DFT results

compound & symmetry & case & method & remark & highest phonon wavenumber at q = 0 (without LO–TO splitting) [cm^-1] \\
\hline
ordered Sc0.6Al0.4N & I4/mmm & - & PBEsol & without LO-TO splitting & 787 \\
Li8Al & I4/mmm & on the lattice of Ag8Al & r²SCAN & without LO-TO splitting & 383 \\